Q: What does PBEsol give for In4GaBAs6 (C222)?
A: The volume is 24.4 Å3/atom.